DFT results

According to r²SCAN+U, BaEr2NiO5 [Immm] has an average electron effective mass of 0.75 m_0.